First-principles data

When the band of the Si-Ge stretch of GeH3 bonded to Si (mixed with the motion of the slab's own bonds; 2 modes per cell) at the reacting site after the step Ge2H6(g) → GeH3* + GeH3* (at the two atoms of one dimer (bare Si and bare Si)) on Si(001)-(2×1) surface terminated with hydrogen except at the reaction site (2.4 nm² per periodic cell) is calculated with DFT (PBEsol) (remark: the product may have lower forms), the mean bond distance of the stretching bonds is 2.376 Å.
We ran r²SCAN+rVV10 on the band of the symmetric C-H stretch of CH3 bonded to C (3 modes per cell) at the reacting site after the step O-H* + Hf(NEtMe)4 → O-Hf(NEtMe)3* + HNEtMe on α-cristobalite SiO2(101) surface with 4.9 single silanol groups per nm² (1.6 nm² per periodic cell) (remark: the product may have lower forms) and found that its mean bond distance of the stretching bonds is 1.094 Å and its Cartesian force constant of the bonded pair projected onto the bond axis is 29.6 eV/Å².